DFT results

Task: estimate the OFR2 result for a Ge substitutional on Si (GeSi) in tetragonal calcium silicon nitride (space group #122) (1/16 substitution).
Answer: calculated largest gap near EF 4.105 eV and calculated ε(lowest unoccupied) − ε(highest occupied) 4.105 eV
As measured, undoped CaSiN2 (orthorhombic, Pbca) has an optical gap of 4.16 eV (powder, diffuse reflection spectrum).

Q: What does LDA give for a B substitutional on C (BC) (5-fold site) in rhombohedral Ti2Al2Hf2C5 (space group #166) (1/15 substitution)?
A: The density of states within about 0.4 eV of the Fermi energy is 0.197 states/eV per atom.